DFT-PBE run on CuSnPF in P4/mmm finished: heat of formation = -0.7 eV/atom
DFT-r2SCAN run on NbTaN2 in Imm2 (remark: doubtful: it includes the strain energy of another functional's geometry) finished: heat of formation = -1.3 eV/atom
DFT-PBEsol run on Mo2Nb3HfC3 in P3m1 (remark: doubtful: it includes the strain energy of another functional's geometry) finished: heat of formation = -0.5 eV/atom
DFT-PBE run on Sc2MnO3S in P-6m2 (remark: doubtful: it includes the strain energy of another functional's geometry) finished: heat of formation = -2.4 eV/atom
PET-MAD-S 1.6 (machine-learned potential) run on AlGa2P2Sb in Cm finished: heat of formation = -0.4 eV/atom
DFT-r2SCAN run on Al2SeS, 2D form finished: heat of formation = -0.9 eV/atom
DFT-r2SCAN run on GaFe2B2 in Cmmm (remark: doubtful: it includes the strain energy of another functional's geometry) finished: heat of formation = -0.1 eV/atom
DFT-r2SCAN run on CuSbSe2 in P3m1 (remark: doubtful: it includes the strain energy of another functional's geometry) finished: heat of formation = 0.0 eV/atom; vs observed: CuSbSe2 (Pnma): formation enthalpy -98.5 kJ/mol, or -0.255 eV/atom (298 K, EMF)
RPBE run on Al3GaIn2N6 in P31m (remark: doubtful: it includes the strain energy of another functional's geometry) finished: heat of formation = -0.7 eV/atom
DFT-r2SCAN run on NbV5C3N3 in P3m1 (remark: doubtful: it includes the strain energy of another functional's geometry) finished: heat of formation = -0.9 eV/atom
PET-MAD-S 1.6+D3(BJ) (machine-learned potential) run on Cd6S5Se in P3m1 finished: heat of formation = -0.8 eV/atom
PBE+U run on RbK2Cr8O17 in Cm finished: heat of formation = -2.0 eV/atom